Calculated properties

According to r2SCAN+rVV10, the band of the Si-O stretch of OH bonded to Si (mixed with the bend of OH bonded to Si; motion of the slab's own bonds; the lower in wavenumber of 2 such; 2 modes per cell) at the reacting site before the step O-SiMe3* + SiH2Cl2 → O-SiH2Cl* + SiMe3Cl (earlier: SiMe3(NMe2) binds at O-H and loses NMe2 as HNMe2) on hydroxylated (101) face of α-cristobalite SiO2 with 4.9 OH nm⁻² present as single silanols (1.6 nm² surface cell) (remark: such values missed their lab check in r2SCAN+rVV10) has a min. harmonic freq. in the band of 892 cm-1, a position of the band's highest-lying mode in the harmonic approximation of 910 cm-1, a harmonic vibrational frequency for an electric field normal to the surface of 907 cm-1 and a harmonic frequency for in-plane polarization of 897 cm-1.